Computed values

We ran r2SCAN+rVV10 on CaCu3Si2Ge2O12 (space group No. 12) (remark: doubtful) and found that its harmonic average of the effective mass of holes over crystal directions is 4.855 m₀. When a (100)-oriented surface of TiNbAu (space group No. 129) (t_film = 8.3 Å) is calculated with r²SCAN, the surface formation energy is 2.12 J m⁻². When Hf5N4 (space group No. 87) is calculated with GGA-PBEsol, the enthalpy of formation is -1.71 eV/atom. We ran HSEsol on a S dopant on a Se site (5-fold site) in SrYAgSe3 (space group No. 63) (1-in-18 replacement) and found that its calculated width of the largest electronic gap close to EF is 2.263 eV and its calculated energy gap between occupied and unoccupied states is 2.263 eV. We ran TASK on the (010) surface of KCl2 (space group C2/m) (6.5 Å film) and found that its IP is 5.88 eV. Experiment gives InGaP2 (phase not stated) a band gap of 1.8 eV. We ran TPSS on InGaP2 (space group P4/mmm) and found that its calculated E_gap is 0.00 eV. We ran r²SCAN on a neutral B interstitial in SrCu (space group Pnma) (32-atom cell) and found that its mean density of states in a window of roughly ±0.4 eV centred on EF is 0.554 states/eV per atom. We ran GGA-PBEsol on Sr2MgIn2 (space group P4/mbm) (remark: without LO-TO splitting) and found that its ω_max(Γ) is 171 cm⁻¹. We ran rVV10 on TiMoSe4 (space group No. 8) and found that its mean density of states in a window of roughly ±0.2 eV centred on EF is 0.659 states/eV per atom, its shear modulus (VRH average) is 23.45 GPa, its Young's modulus E in the Hill approximation is 60.19 GPa and its Poisson's ratio (Voigt–Reuss–Hill average) is 0.283. We ran GGA-PBEsol on an Al dopant on a Cr site (site 2 of 2) in Cu2Cr3TaS8 (space group No. 10) (1-in-6 replacement) (remark: not the ground state) and found that its mean density of states in a window of roughly ±0.4 eV centred on EF is 0.319 states/eV per atom, its spin polarization near EF is 27.17 %, its total magnetic moment per cell is 14.59 Bohr magnetons and its max. atomic spin moment ms is 2.636 Bohr magnetons. We ran PET-OMAD-S (machine-learned potential) on SrPtGa (space group No. 187) and found that its elastic stiffness constant C44 is 22.09 GPa, its Poisson's ratio (Voigt–Reuss–Hill average) is 0.360, its aggregate compressional wave velocity VP is 3.330 km s⁻¹, its aggregate shear-wave velocity VS is 1.558 km s⁻¹ and its Debye temperature from elastic wave velocities is 182.0 K. When a (100)-oriented surface of TaNb5W2 (space group No. 139) (t_film = 4.6 Å) is calculated with GGA-PBEsol, the calculated E_gap is 0.00 eV.